[PBEsol on r2SCAN+rVV10 geometries] free-standing (011) slab of polar orthorhombic (Pca21) HfO2 with 5 cation layers, polar c axis, bare surfaces (remark: not checked against measurements): energy of the crystal that it was cut from relative to the bulk monoclinic (P21/c) phase = 60.0 meV per cation, vacuum level at the polarization's positive face minus that at its negative face = -1.41 eV
[PBEsol on r2SCAN+rVV10 geometries] a free-standing (111) film of 5 cation layers cut from polar orthorhombic (Pca21) Hf0.5Zr0.5O2, polar axis c, Hf and Zr in alternate planes, with 6 H2O taken up on each face per 45 Å² cell (remark: not checked against measurements): energy of the crystal that it was cut from relative to the bulk monoclinic (P21/c) phase = 55.2 meV per cation
[r2SCAN on r2SCAN+rVV10 geometries] free-standing (101) slab of polar orthorhombic (Pca21) ZrO2 with 4 cation layers, c-axis polarization, 1×2 surface periodicity, positive face gaining and negative face losing 1 O²⁻ per 74 Å² (remark: not checked against measurements): energy of the crystal that it was cut from relative to the bulk monoclinic (P21/c) phase = 50.0 meV per cation